Simulation summary

## an O vacancy with added H and F near the interface of amorphous HfO2 on amorphous SiO2, 0.3 Å into the amorphous HfO2 from interface 1
hybrid DFT (HSE06) results
remark: one site in one model; a lower structure may be missing; not checked against measurements
passivation energy relative to H2 and F2 molecular reservoirs (negative = exothermic), EF at midgap of amorphous HfO2: -4.57 eV
defect passivation reaction energy with HF, exothermic negative, EF at midgap of amorphous HfO2: -1.66 eV